Simulation summary

| Crystal | System | Method | Remark | Result |
|---|---|---|---|---|
| isolated slab with 3 metal-atom layers built from bulk P21/c Hf0.5Zr0.5O2 in the (111) orientation | alternating planes of hafnium and zirconium, uptake of 4 H2O per 49 Å² cell on each face | r2SCAN+rVV10 | not checked against measurements; sensitive to the arrangement of H | mean M–(μ_3-O) bond distance on the face with the lower vacuum energy level 2.10 Å; Bader charge averaged over O sites bound to 3 cations on the face of lower vacuum level -1.31 e; mean M–(μ_4-O) bond distance on the face with the lower vacuum energy level 2.18 Å; Bader charge averaged over O sites bound to 4 cations on the face of lower vacuum level -1.35 e; average bond length of OH bonded to 1 cation on the surface with the lower vacuum level 2.13 Å; ⟨q_Bader⟩ for OH coordinated by 1 cation on the lower-E_vac surface -0.70 e |
| isolated slab with 3 metal-atom layers built from bulk P21/c HfO2 in the (-111) orientation | 4 O per face in a 44 Å² surface unit cell, each replaced with 2 F | r2SCAN+rVV10 | not checked against measurements | ⟨d_M–O⟩ for surface μ_3-O 2.06 Å; Bader partial charge averaged over surface oxygen atoms bridging 3 cations -1.25 e; ⟨d_M–O⟩ for surface μ_4-O 2.18 Å; Bader partial charge averaged over surface oxygen atoms bridging 4 cations -1.31 e |
| polar o-phase (Pca21) ZrO2 (001) film with 4 layers of metal ions and vacuum on both sides | polar c axis, 2 H2O adsorbed on each surface per 27 Å² cell, surfaces labeled by the as-cut polarization | r2SCAN+rVV10 | not checked against measurements; the film left that phase as it relaxed, and what it became depends on the search | mean cation–O bond length for 3-coordinate O on the negatively polarized surface 2.10 Å; avg. O Bader charge (bound to 3 cations, negative polar face) -1.31 e; average cation–OH bond length for 2-fold coordinated OH on the negative polar surface 2.21 Å; Bader charge averaged over OH species bonded to 2 cations at the surface with negative bound charge -0.70 e |